Computed values

* Rh in place of one Pt atom 1.0 Å below the Si-terminated PtSi(011) surface, axes b < a < c: BEEF-vdW on rescaled rev-vdW-DF2 geometries (remark: the same calculation in rev-vdW-DF2 missed its lab check on pure metals) substitution energy (Rh taken from solid Rh, Pt returned to solid Pt) -0.30 eV, segregation energy (from the like site 4.0 Å deep, negative if this site is favored) 0.26 eV
* wurtzite aluminium nitride (P6_3mc), P incorporated on the Al sublattice, M_tot = 1 μ_B at q = -1, M_tot = 0 μ_B at q = -2: DD-r²SCAN (remark: one charge is never the lowest (negative U); such values missed their lab check) emission width at 0 K (hole capture at charge -2) 0.56 eV
* interstitial Cl in amorphous In-Ga oxide (In:Ga = 2:1), mean over sites: DD-PBE0 + transition-state theory with r²SCAN prefactors (remark: a learned potential made the glass; not checked against measurements; a lower hop is often missed; one hop doesn't show how mobile it is) log10 of the lowest-barrier hop's rate per second (charge -1, Cl moves to another place, at 100 °C) -4.7, log10 of the lowest-barrier hop's rate per second (charge -1, Cl moves to another place, at 250 °C) 0.3, log10 of the lowest-barrier hop's rate per second (charge -1, Cl moves to another place, at 400 °C) 3.1
* SiH2N(CH3)2* → SiHN(CH3)2* + H* on Co/Si-terminated CoSi2(110): RPBE//rev-vdW-DF2 (remark: the top lies below the separated reactants or products) activation barrier from the adsorbed reactant -0.27 eV
* zinc-blende GeSi, Au incorporated on the Si sublattice, ordered host, 1×10²⁰ defects per cm³ in charge state +1, excluding free-carrier scattering: HSE06 (partly with r²SCAN force constants) + T-matrix and Boltzmann transport (remark: the same calculation in r2SCAN missed its lab check on dopants that give free carriers; rough, as its electronic state depends on the k-points; the real, disordered material conducts heat much less well; rough, as an atom is too loosely held to be harmonic; the force constants are rough) reduction of the lattice thermal conductivity at 300 K 87 %, added thermal resistivity at 300 K 51 m K/kW
* chlorinated rutile TiO2(110) surface with 2.6 terminal and 2.6 bridging Cl atoms per nm², etch step *TiCl + HF(g) → *TiCl-F + H (on 1 O) (HF splitting its H-F bond), cell area 1.15 nm²: ωB97M-V//r²SCAN+rVV10 (remark: not checked against measurements; includes the strain of a crowded layer; other bonds change too; sensitive to the slab's thickness; the product isn't quite the equation's) reaction energy (from the separated reactants to the product) -1.23 eV
* CHCCHCHO(ads) → CHCHCCH(ads) + O(ads) on the Pt(111) surface: rev-vdW-DF2 C-O distance in the transition state (breaking bond) 1.96 Å, magnitude of the transition state's imaginary frequency (rigid slab) 343 cm-1, net Bader charge on the adsorbate in the transition state -0.62 e, zero-point correction to the forward barrier -0.07 eV
* Al4Sb3As (P-43m), Te incorporated on the Sb sublattice, ordered phase of the alloy, optimal growth conditions for incorporation, chemical potentials of -0.88 eV (Te) and -0.48 eV (Sb) relative to their elemental references: r²SCAN+rVV10 with HSE06 band edges (remark: not checked against measurements) formation energy with Fermi level at valence band top (charge +1) -0.59 eV, formation energy with Fermi level at valence band top (charge -1) 2.98 eV, formation energy with Fermi level in mid gap 0.12 eV
* NiCp(NO) adsorbed on Al/Ni-terminated NiAl(110) precovered with 4.3 C2H5 per nm², A = 0.94 nm²: rev-vdW-DF2 (remark: the layer rearranges into a higher form than its reference, and a lower one may exist) net Bader charge on the adsorbate -1.69 e, work function change on adsorption -0.56 eV, highest harmonic wavenumber of the adsorbate 3166 cm-1
* polar orthorhombic (Pca21) Hf0.5Zr0.5O2 with Gd on 12.5% of the cation sites and F on 6.25% of the anion sites, zero external stress, one Hf14Zr14Gd4O60F4 SQS supercell, one domain, index 1 for the long axis and 3 for the polar axis, pointing along P relative to fluorite: hybrid DFT (HSE06) (remark: not checked against measurements) piezoelectric constant d33 -1.7 pm/V, piezoelectric constant d31 -3.6 pm/V, piezoelectric constant d32 -1.7 pm/V, piezoelectric constant d15 -3.3 pm/V, piezoelectric constant d24 6.4 pm/V, piezoelectric constant d33,f of a clamped film (along c) -3.30 pm/V
* Ge(100)-p(2×2) (clean, buckled dimers), surface Ge atom (bonded to 3 Ge, and to Zr of the adsorbate; 0.2 Å below the adsorbate-free surface's top heavy atom; one of 2 alike) beside intact adsorbed Zr(NMe2)4, areal coverage of 0.78 per square nanometer: HSE06 ΔSCF on r²SCAN+rVV10 geometries (remark: its lab check passed, but had no case like this; a 3p hole stands in for the 3d one) core-level Ge 3d5/2 binding energy (from the vacuum level of the adsorbate-free surface, calibrated to one measured line) 33.32 eV, core-level Ge 3d5/2 binding-energy shift (relative to the substrate's own line) -0.50 eV
* amorphous In-Zn oxide (In:Zn = 1:3), Zn atom (bonded to 4 O; to 5 O without the defect; 2.65 Å from the defect) at interstitial H (charge -1; as a hydroxyl; nearest metals Zn at 2.5 Å, Zn at 2.6 Å, Zn at 2.7 Å, Zn at 2.7 Å and Zn at 2.8 Å): DFT (r2SCAN) (remark: such values missed their lab check; a learned potential made the glass; it may ionize in a larger cell; metals trap two of the electrons, and in HSE06 such forms are almost never as stable as charge +1; includes a lasting rearrangement of the glass) quadrupole coupling C_Q of ⁶⁷Zn 19.3 MHz, field-gradient asymmetry η 0.89
* β-Ga2O3 (C2/m), Al on Ga's site next to a vacancy of O, on the Ga site with 6 O neighbours at a mean 2.00 Å and the O site with 3 Ga neighbours at a mean 1.87 Å, net spin 1 μB at charge +1 and 0 μB at charge 0, in a metastable form at charge +1: DD-r²SCAN (remark: one charge is never the lowest (negative U); the pair isn't bound at some charges; the host also self-traps holes; such values missed their lab check) vertical emission energy if radiative (hole capture at charge 0) 1.44 eV, vertical photoionization energy (hole release from charge +1) 4.34 eV
* amorphous In-Ga mixed oxide with a molar In-to-Ga ratio of 1:1, O atom (bonded to 3 In at 2.10 to 2.18 Å), undefected host, quenched structure no. 7: LAK on r²SCAN geometries (remark: such values missed their lab check; a learned potential made the glass) quadrupole coupling C_Q of ¹⁷O 5.40 MHz
* wurtzite gallium mononitride, N vacancy adjacent to Mn incorporated on the Ga sublattice, M_tot = 4 μ_B at q = +3, M_tot = 3 μ_B at q = +2: hybrid DFT (HSE06) (remark: such barriers missed their lab check, and real ones can be far lower) Marcus capture barrier (electron capture at charge +3) 1.29 eV, classical capture barrier from the configuration-coordinate curves (hole capture at charge +2) 0.05 eV, Marcus capture barrier (hole capture at charge +2) 0.05 eV
* an O vacancy near the interface of HfO2/SiO2 on Si(001) (model 2), 0.8 Å into the amorphous SiO2 from interface 1, the upper (001) face of Si against SiO2: TASK (remark: one site in one model; shallow levels aren't counted) stable charge across the gap of Si 0.00 e
* non-crystalline SiO2 carrying 4.1 OH per nm² of surface, Si atom (in CH5OSi; bonded to H, O and C, and to O of the surface) of the adsorbed product of the step O-SiHMe(OEt)* + H2O → O-SiHMe(OH)* + EtOH (earlier: SiHMe(OEt)2 binds at O-H and loses OEt as EtOH), areal coverage of 0.69 per square nanometer: r²SCAN ΔSCF on r²SCAN+rVV10 geometries (remark: its lab check passed, but had no case like this; one small patch, and a learned potential made the glass; the surface is metastable, as it has a lower form; the product may have lower forms) core-level Si 2p3/2 binding energy (from the vacuum level of the adsorbate-free surface, calibrated to one measured line) 107.69 eV, core-level Si 2p3/2 binding-energy shift (relative to the substrate's own line) -1.17 eV, initial-state part of the Si 2p3/2 shift (relative to the substrate's own line) -1.28 eV, final-state (screening) part of the Si 2p3/2 shift (relative to the substrate's own line) 0.11 eV
* Cl diffusion along the coincidence interface of Rh(111) with Si-terminated 3C-SiC(111), matched at 4:3 surface cells, rotated by 30°, SiC strained by 0.7% and 0.7%: RPBE (remark: the same calculation in r2SCAN missed its lab check; an idealized interface) segregation energy from its most stable site in bulk Rh (negative if bound) -1.09 eV
* Ta-site Si at the (10-11) twin boundary in TaN (WC structure type), replacing the most tightly squeezed tantalum atom, one solute atom for every 0.90 nm²: DFT (r2SCAN) (remark: not checked against measurements) segregation energy from a substitutional site in bulk TaN (negative if bound) -0.02 eV
* β-Si3N4(0001) (6.0 NH2/nm², 6.0 NH/nm²), C atom (in a molecule with no bond to the surface; bonded to N and 2 C; C-N 1.37 Å, C-C 1.40 to 1.41 Å) of intact adsorbed benzotriazole, areal coverage of 0.67 per square nanometer: r²SCAN on r²SCAN+rVV10 geometries Bader charge of C (ground state) 0.43 e, Bader charge of C (with the core hole, counting its charge) -0.84 e, adsorbate's gain of Bader electrons with the core hole (which overstates the charge transfer) 0.08
* Al(C2H5)I2* dissociating to Al(C2H5)I* + I* on Al/Cu-terminated η2-CuAl(001) (b < c < a): optB88-vdW//rev-vdW-DF2 (remark: the same calculation in rev-vdW-DF2 missed its lab check) activation barrier from the adsorbed reactant 0.24 eV, energy of the transition state relative to the gas-phase reactant -2.18 eV
* C (Fd-3m), B on C's site next to Mg on C's site, charge +1, spin 1, about C3v symmetry, nucleus: Mg with 1 B at 1.87 Å and 11 C at 1.92 to 2.57 Å, part of the defect, 1.92 Å from the atom with the most spin: r²SCAN on HSE06 geometries quadrupole coupling eQVzz/h of ²⁵Mg -0.72 MHz, net spin on the atom (in its Voronoi cell) 0.110 electrons
* As atom replacing Si at the coincident-lattice interface between tetragonal MoSi2(110) and the (001) face of TiN, 1.06 nm² of interface per solute atom, surface cell ratio 6:12, relative rotation 1.7°, residual TiN strain 2.7% / -3.8%: DFT (PBEsol) (remark: not checked against measurements; an idealized interface, with no sites tried inside the TiN) segregation energy from a substitutional site in bulk MoSi2 (negative if bound) (most stable site) -0.64 eV
* Rh(cyclo[C(CHCH3)CHCHCHCH])(cod) adsorbed on Rh(211), cod: 1,5-cyclooctadiene: r²SCAN+rVV10//rev-vdW-DF2 (remark: the same calculation in rev-vdW-DF2 missed its lab check; a bond is so stretched that an adsorbate may be little more than its pieces; an adsorbate's ring lies on the surface, and has nearly left its metal; some starts fell apart, so it may be short-lived; the slab's lower magnetic state isn't used) formation energy (against Rh(s), CH4(g) and H2(g)) 12.33 eV